Simulation summary

Task: estimate the HSE06 hybrid DFT result for LiYZrO₄ (Pmc2₁, #26).
Answer: calculated bandgap 5.7 eV

Task: estimate the r2SCAN meta-GGA result for GdPdAgIn (F4̄3m, #216).
Answer: crystal density 9.84 g/cm^3, formation energy with respect to competing phases 76 meV per atom, cohesive energy Ec 3.92 eV per atom and total DOS at the Fermi energy 0.56 per eV per atom

Task: estimate the DFT (PBE) result for HfTaN₂ (P6₃/mmc, #194).
Answer: net spin moment 0.0 μB per atom

Task: estimate the r2SCAN meta-GGA result for AlRhO2 (R-3m).
Answer: net spin moment 0.1 μB per atom